Simulation summary

CaGeTeSe (space group P2/m, #10) by r2SCAN (remark: doubtful: the cell and its end members may not have kept one structure) -> energy of mixing ΔE$_{mix}$ (reference states: CaGeTe$_{2}$ and CaGeSe$_{2}$, both in space group R$\bar{3}$m) 43.46 meV/atom